monoclinic HfO$_2$ (P2$_1$/c), Mo$_{\mathrm{i}}$ defect, total spin moment of 2 μB in the +4 charge state and 1 μB in the +3 charge state
functional: DFT-HSE06
remark: the spin is unsure; an unsure charge correction
ΔQ in the one-dimensional configuration coordinate diagram (+4/+3): 1.93 amu^½ Å
largest single-atom relaxation between charge states +4 and +3: 0.08 Å